First-principles data

Calculations on an O atom (bonded to 1 In, 1 Ga and 1 Zn; 2.42 Å from the defect) at interstitial H (charge +1; as a hydroxyl; nearest metals Ga at 2.6 Å, In at 2.6 Å, Zn at 2.6 Å, Zn at 2.9 Å and Ga at 3.2 Å) in amorphous InGaZnO4 with r2SCAN meta-GGA (remark: not checked against measurements; a learned potential made the glass; includes a lasting rearrangement of the glass; without the cell's charged background, about 0.2 eV higher per unit of positive charge; with the core hole its sign may differ) yield an initial-state O 1s binding-energy shift (relative to its element's mean in the defect-free film) of -0.21 eV and an initial-state O 1s binding-energy shift (relative to the same atom without the defect) of -0.09 eV.
Calculations on an O atom (bonded to 3 In and 1 Zn; 3.87 Å from the defect) at interstitial H (charge -1; as H on metal; nearest metals In at 1.8 Å, In at 2.1 Å, Ga at 2.9 Å, In at 3.6 Å and In at 3.7 Å) in amorphous indium gallium zinc oxide with an atomic ratio of In:Ga:Zn = 10:1:1 with r2SCAN meta-GGA (remark: not checked against measurements; a learned potential made the glass; usually not the lowest form at this charge; without the cell's charged background, about 0.2 eV higher per unit of positive charge; with the core hole its sign may differ) yield an initial-state O 1s binding-energy shift (relative to its element's mean in the defect-free film) of 0.10 eV and an initial-state O 1s binding-energy shift (relative to the same atom without the defect) of 0.16 eV.
With r2SCAN meta-GGA, we obtain for an O atom (bonded to 1 In and 2 Ga; 3.81 Å from the defect) at an O vacancy holding one H (charge -1; as H on metal; the missing O was bonded to 3 In; nearest metals In at 1.7 Å, In at 2.1 Å, In at 2.3 Å, Ga at 3.0 Å and Zn at 3.1 Å) in amorphous indium gallium zinc oxide with an atomic ratio of In:Ga:Zn = 4:2:3 (remark: not checked against measurements; a learned potential made the glass; it may ionize in a larger cell; metals trap two of the electrons, and in HSE06 such forms are almost never as stable as charge +1; without the cell's charged background, about 0.2 eV higher per unit of positive charge; with the core hole its sign may differ) an initial-state O 1s binding-energy shift (relative to its element's mean in the defect-free film) of 0.48 eV and an initial-state O 1s binding-energy shift (relative to the same atom without the defect) of 0.07 eV.
Calculations on an O atom (bonded to 1 In and 3 Zn; 2.78 Å from the defect) at an O vacancy holding two H (charge 0; as two H on metals; the missing O was bonded to 4 Zn; nearest metals Zn at 1.9 Å, Zn at 2.0 Å, Zn at 2.1 Å, Zn at 2.1 Å and Zn at 3.7 Å) in amorphous In-Ga-Zn oxide (In:Ga:Zn = 1:1:4) with r2SCAN meta-GGA (remark: not checked against measurements; a learned potential made the glass; includes a lasting rearrangement of the glass; with the core hole its sign may differ) yield an initial-state O 1s binding-energy shift (relative to its element's mean in the defect-free film) of -0.03 eV and an initial-state O 1s binding-energy shift (relative to the same atom without the defect) of -0.47 eV.
With r2SCAN meta-GGA, we obtain for an O atom (bonded to 3 In and 1 Zn; 3.89 Å from the defect) at interstitial H (charge -1; as H on metal; nearest metals In at 1.8 Å, In at 2.2 Å, Ga at 2.6 Å, In at 2.8 Å and In at 3.4 Å) in amorphous indium gallium zinc oxide with an atomic ratio of In:Ga:Zn = 3:1:1 (remark: not checked against measurements; a learned potential made the glass; usually not the lowest form at this charge; includes a lasting rearrangement of the glass; without the cell's charged background, about 0.2 eV higher per unit of positive charge; with the core hole its sign may differ) an initial-state O 1s binding-energy shift (relative to its element's mean in the defect-free film) of -0.54 eV and an initial-state O 1s binding-energy shift (relative to the same atom without the defect) of -0.12 eV.
Calculations on an O atom (bonded to 1 Ga and 2 Zn; to 1 Ga and 3 Zn without the defect; 2.64 Å from the defect) at interstitial H (charge -1; as a hydroxyl; nearest metals Ga at 2.4 Å, Zn at 2.4 Å, Zn at 2.7 Å, Zn at 3.1 Å and Zn at 3.2 Å) in amorphous Ga-Zn-O with Ga:Zn = 1:1 with r2SCAN meta-GGA (remark: not checked against measurements; a learned potential made the glass; metals trap two of the electrons, and in HSE06 such forms are almost never as stable as charge +1; includes a lasting rearrangement of the glass; without the cell's charged background, about 0.2 eV higher per unit of positive charge; with the core hole its sign may differ) yield an initial-state O 1s binding-energy shift (relative to its element's mean in the defect-free film) of -0.27 eV and an initial-state O 1s binding-energy shift (relative to the same atom without the defect) of -0.46 eV.
Calculations on an O atom (bonded to 1 Ga and 2 Zn; 2.90 Å from the defect) at an O vacancy holding one H (charge -1; as H on metal; the missing O was bonded to 2 In and 2 Zn; nearest metals Zn at 1.6 Å, In at 1.9 Å, Zn at 2.3 Å, In at 2.8 Å and Zn at 3.5 Å) in amorphous indium gallium zinc oxide with an atomic ratio of In:Ga:Zn = 1:1:2 with r2SCAN meta-GGA (remark: not checked against measurements; a learned potential made the glass; metals trap two of the electrons, and in HSE06 such forms are almost never as stable as charge +1; without the cell's charged background, about 0.2 eV higher per unit of positive charge; with the core hole its sign may differ) yield an initial-state O 1s binding-energy shift (relative to its element's mean in the defect-free film) of -0.26 eV and an initial-state O 1s binding-energy shift (relative to the same atom without the defect) of 0.02 eV.
Calculations on an O atom (bonded to 1 In, 2 Ga and 1 Zn; 3.13 Å from the defect) at an O vacancy (charge +2; the missing O was bonded to 2 In and 2 Ga; nearest metals In at 2.2 Å, Ga at 2.2 Å, Ga at 2.3 Å, In at 2.4 Å and In at 3.0 Å) in amorphous indium gallium zinc oxide with an atomic ratio of In:Ga:Zn = 3:2:1 with r2SCAN meta-GGA (remark: not checked against measurements; a learned potential made the glass; includes a lasting rearrangement of the glass; without the cell's charged background, about 0.2 eV higher per unit of positive charge; with the core hole its sign may differ) yield an initial-state O 1s binding-energy shift (relative to its element's mean in the defect-free film) of -0.39 eV and an initial-state O 1s binding-energy shift (relative to the same atom without the defect) of 0.21 eV.
Calculations on an O atom (bonded to 3 Ga; 3.50 Å from the defect) at an O vacancy (charge 0; the missing O was bonded to 3 Ga; nearest metals Ga at 1.6 Å, Ga at 1.6 Å, Ga at 1.9 Å, Ga at 3.4 Å and Ga at 3.5 Å) in amorphous Ga2O3 with r2SCAN meta-GGA (remark: not checked against measurements; a learned potential made the glass; with the core hole its sign may differ) yield an initial-state O 1s binding-energy shift (relative to its element's mean in the defect-free film) of -0.17 eV and an initial-state O 1s binding-energy shift (relative to the same atom without the defect) of -0.17 eV.
With r2SCAN meta-GGA, we obtain for an O atom (neighbours Ga at 1.86 Å (which has 4 O), Zn at 1.95 Å (4 O), Zn at 2.00 Å (3 O), Zn at 2.24 Å (4 O); 2.69 Å from the defect) at an O vacancy (charge 0; the missing O was bonded to 4 Zn; nearest metals Zn at 1.6 Å, Zn at 1.7 Å, Zn at 1.8 Å, Zn at 1.9 Å and Zn at 2.7 Å) in amorphous In-Ga-Zn oxide (In:Ga:Zn = 1:3:6) (remark: not checked against measurements; a learned potential made the glass; with the core hole its sign may differ) an initial-state O 1s binding-energy shift (relative to its element's mean in the defect-free film) of 0.04 eV and an initial-state O 1s binding-energy shift (relative to the same atom without the defect) of 0.24 eV.
Calculations on an O atom (bonded to 2 In and 1 Ga; 2.90 Å from the defect) at interstitial H (charge +1; as a hydroxyl; nearest metals Ga at 2.3 Å, In at 2.6 Å, In at 2.8 Å, In at 3.0 Å and In at 3.0 Å) in amorphous In-Ga-O with In:Ga = 3:1 with r2SCAN meta-GGA (remark: not checked against measurements; a learned potential made the glass; without the cell's charged background, about 0.2 eV higher per unit of positive charge; with the core hole its sign may differ) yield an initial-state O 1s binding-energy shift (relative to its element's mean in the defect-free film) of -0.05 eV and an initial-state O 1s binding-energy shift (relative to the same atom without the defect) of 0.10 eV.
Calculations on an O atom (bonded to 3 In; 2.96 Å from the defect) at interstitial H (charge -1; as H on metal; nearest metals In at 1.7 Å, Ga at 2.9 Å, In at 3.0 Å, In at 3.4 Å and In at 3.4 Å) in amorphous In-Ga-Zn oxide (In:Ga:Zn = 3:1:2) with r2SCAN meta-GGA (remark: not checked against measurements; a learned potential made the glass; usually not the lowest form at this charge; without the cell's charged background, about 0.2 eV higher per unit of positive charge; with the core hole its sign may differ) yield an initial-state O 1s binding-energy shift (relative to its element's mean in the defect-free film) of 0.21 eV and an initial-state O 1s binding-energy shift (relative to the same atom without the defect) of -0.03 eV.
With r2SCAN meta-GGA, we obtain for an O atom (bonded to 1 In and 3 Zn; 3.69 Å from the defect) at interstitial H (charge +1; as a hydroxyl; nearest metals Zn at 2.3 Å, Zn at 2.3 Å, Zn at 2.7 Å, Zn at 2.7 Å and Ga at 2.8 Å) in amorphous indium gallium zinc oxide with an atomic ratio of In:Ga:Zn = 2:1:3 (remark: not checked against measurements; a learned potential made the glass; without the cell's charged background, about 0.2 eV higher per unit of positive charge; with the core hole its sign may differ) an initial-state O 1s binding-energy shift (relative to its element's mean in the defect-free film) of 0.06 eV and an initial-state O 1s binding-energy shift (relative to the same atom without the defect) of -0.12 eV.
Calculations on an O atom (bonded to 1 In, 1 Ga and 1 Zn; 3.98 Å from the defect) at an O vacancy (charge +2; the missing O was bonded to 2 In and 2 Zn; nearest metals Zn at 1.8 Å, Zn at 2.1 Å, In at 2.3 Å, In at 2.7 Å and Ga at 3.3 Å) in amorphous indium gallium zinc oxide with an atomic ratio of In:Ga:Zn = 2:1:1 with r2SCAN meta-GGA (remark: not checked against measurements; a learned potential made the glass; includes a lasting rearrangement of the glass; without the cell's charged background, about 0.2 eV higher per unit of positive charge; with the core hole its sign may differ) yield an initial-state O 1s binding-energy shift (relative to its element's mean in the defect-free film) of -0.25 eV and an initial-state O 1s binding-energy shift (relative to the same atom without the defect) of -0.06 eV.
With r2SCAN meta-GGA, we obtain for an O atom (bonded to 4 Zn; 3.81 Å from the defect) at interstitial H (charge +1; as a hydroxyl; nearest metals Zn at 2.4 Å, In at 2.8 Å, Zn at 2.8 Å, Zn at 2.8 Å and In at 2.9 Å) in amorphous In-Zn-O with In:Zn = 1:5 (remark: not checked against measurements; a learned potential made the glass; includes a lasting rearrangement of the glass; without the cell's charged background, about 0.2 eV higher per unit of positive charge; with the core hole its sign may differ) an initial-state O 1s binding-energy shift (relative to its element's mean in the defect-free film) of -0.11 eV and an initial-state O 1s binding-energy shift (relative to the same atom without the defect) of 0.00 eV.
With r2SCAN meta-GGA, we obtain for an O atom (bonded to 3 In and 1 Zn; 2.26 Å from the defect) at an O vacancy holding one H (charge -1; as H on metal; the missing O was bonded to 3 In and 1 Ga; nearest metals Ga at 1.6 Å, In at 2.2 Å, In at 2.4 Å, In at 2.5 Å and Ga at 3.4 Å) in amorphous indium gallium zinc oxide with an atomic ratio of In:Ga:Zn = 2:1:2 (remark: not checked against measurements; a learned potential made the glass; it may ionize in a larger cell; metals trap two of the electrons, and in HSE06 such forms are almost never as stable as charge +1; includes a lasting rearrangement of the glass; without the cell's charged background, about 0.2 eV higher per unit of positive charge; with the core hole its sign may differ) an initial-state O 1s binding-energy shift (relative to its element's mean in the defect-free film) of -0.14 eV and an initial-state O 1s binding-energy shift (relative to the same atom without the defect) of -0.25 eV.